First-principles data

Formula, System, Functional, Remark, Final kinetic energy of the scattered Ar atom [eV], Kinetic energy of reflected argon normalised to its impact energy (E/E_0) [%], Kinetic energy of the H ejected from the front [eV], Exit angle of the H ejected from the front (from the normal) [degrees], "θ_f (scattered Ar, from normal) [deg]", Scattering angle θ of reflected argon (from the direction of incidence) [deg]
H-passivated Si(111) (one H per top Si) after 5.2 per nm² of H-to-F exchange, "one impact of a neutral 50 eV Ar atom, polar angle 0°, aim 0.1 Å from highest Si, trajectory clearing H at 1.5 Å above the top by 0.10 Å and Si at the top by 0.10 Å, T_slab = 0 K", r²SCAN molecular dynamics, "not checked against measurements; one trajectory, not a mean", 2.29, 4.6, 11.60, 22, 7, 173